| compound | symmetry | system | method | remark | result |
|---|---|---|---|---|---|
| wurtzite BP | - | B_P | r²SCAN with HSE06 band edges | further charges may be stable | unpaired electrons (charge -1) 1; unpaired electrons (charge -2) 0.00 |
| Lu2Mo3O12 | Pbcn | O vacancy, site 8d at 0.24 0.32 0.48 | r²SCAN with HSE06 band edges | - | unpaired electrons (charge +2) 0.00; unpaired electrons (charge +1) 1; unpaired electrons (charge 0) 0.00 |
| YScO2Se | P21/m | Mg on Sc's site | r²SCAN with HSE06 band edges | further charges may be stable | unpaired electrons (charge 0) 1; unpaired electrons (charge -1) 0.00 |
| InAlO₃ | P6₃/mmc | Oᵢ | r²SCAN with HSE06 band edges | further charges may be stable | unpaired electrons (charge 0) 0.00; unpaired electrons (charge -1) 1; unpaired electrons (charge -2) 0.00 |
| AgMgInF₆ | P4₂nm | In_Mg | r²SCAN with HSE06 band edges | - | unpaired electrons (charge +1) 0.00; unpaired electrons (charge 0) 1; unpaired electrons (charge -1) 0.00 |
| Al₄GeO₈ | C2/m | N_O, atomic position 4i: 0.44, 0, 0.08 | r²SCAN with HSE06 band edges | further charges may be stable | unpaired electrons (charge 0) 1; unpaired electrons (charge -1) 0.00 |
| Ba3SnP3 | P21/c | C on P's site, site 4e at 0.17 0.13 0.43 | r²SCAN+rVV10 with HSE06 band edges | - | unpaired electrons (charge +1) 0.00; unpaired electrons (charge 0) 1; unpaired electrons (charge -1) 0.00 |
| Sr₂ZnPdO₅ | Cmc2₁ | N_O, Wyckoff position 4a (0, 0.27, 0.03) | r²SCAN with HSE06 band edges | - | unpaired electrons (charge +1) 0.00; unpaired electrons (charge 0) 1; unpaired electrons (charge -1) 0.00 |
| BiSiTe₃ | R-3 | Br_Te | r²SCAN+rVV10 with HSE06 band edges | - | unpaired electrons (charge +1) 0.00; unpaired electrons (charge 0) 1; unpaired electrons (charge -1) 0.00 |
| AgZn₂InTe₄ | I-42m | Sn_In | r²SCAN+rVV10 with HSE06 band edges | - | unpaired electrons (charge +1) 0.00; unpaired electrons (charge 0) 1; unpaired electrons (charge -1) 0.00 |
| La₃YO₆ | R-3 | La_Y, at (0, 0, 0.5) on the 3b Wyckoff position | r²SCAN with HSE06 band edges | - | unpaired electrons (charge 0) 0.00; unpaired electrons (charge -1) 1 |
| MoS2 | P63/mmc | Re on Mo's site | r²SCAN+rVV10 with HSE06 band edges | further charges may be stable; The perfect crystal gains by a distortion that a defect or a carrier set off in another calculation, so it is probably unstable at 0 K, and these numbers are for the undistorted form | unpaired electrons (charge +1) 0.00; unpaired electrons (charge 0) 1 |